DFT results

Ba2SrUO6 [R-3]
functional: r2SCAN shifted to the HSE06 gap
n∞: 1.93
high-frequency dielectric constant ε∞: 3.72
n at 589 nm: 1.96
long-wavelength refractive-index anisotropy: 0.024
birefringence at 589 nm: 0.025
Abbe value: 36

Al4 Cr2 Hf1 [I4/mmm]
functional: r2SCAN meta-GGA
color coordinate L*: 75
a* coordinate in CIELAB color space: 5
b* coordinate in CIELAB colour space: -2
chroma C*: 6